Simulation summary

When the (10-11) surface of Li6TeO6 in R-3 (15.0 Å film) is calculated with GGA-PBEsol, the electron affinity (EA) is 2.3 eV.

We ran GGA-PBE on substitutional Co (Co(Cu)) in fcc Cu (1 in 27) and found that its electronic DOS in a window of about ±0.4 eV centered on the Fermi energy is 0.381 states/eV per atom, its spin polarization near E_F is -24.04 %, its net spin magnetization integrated over the cell is 0.647 μB and its largest local magnetic moment (spin contribution) is 0.813 μB.

When a (110) slab of B2 CoTi (8.4 Å film) is calculated with GGA-PBE, the ⟨d_NN⟩ is 2.481 Å, the separation of the film's two opposite outermost atomic planes is 6.446 Å and the minimum interatomic distance is 2.381 Å.

When Sc2Ta2GaAs in F222 is calculated with PET-OMAD-S (machine-learned potential), the bulk modulus K is 128 GPa.

We ran LDA on a (112̄0) slab of Ni2In-type MnNiGe (4.1 Å film) and found that its electron work function is 4.6 eV.

We ran GGA-PBE on the (11-20) surface of RbLi2H3 in P-3m1 (8.3 Å film) (remark: doubtful: the cells may differ in a second way, such as a distortion that only some of them made, so their differences needn't come from the stated change) and found that its electron affinity (EA) is 0.8 eV.

We ran PW91 on bcc Au and found that its electronic DOS in a window of about ±0.4 eV centered on the Fermi energy is 0.287 states/eV per atom.

When a (101̄0) slab of wurtzite SiC (8.0 Å film, hydrogen-capped) is calculated with HSE06@PBE, the calculated smallest direct gap is 4.285 eV. When bulk SiC (3C, F-43m) is measured, the smallest direct gap is 6.0 eV (298 K).